First-principles data

Sn2In3AuS8 (R3m), neutral Sn vacancy (4-fold site), 28-atom cell; TM; density of electronic states g(E) within roughly 0.4 eV on either side of the Fermi level 0.245 states/eV per atom
Pt5Se9Te (P3m1, #156), neutral Te_{i} center, 45-atom simulation cell, with respect to the elemental phases; rVV10; defect formation energy 2.6 eV